compound, space group, method, mean atomic volume [A^3/atom]
Ti4BiN2S, P-6m2, DFT-PBEsol, 13.4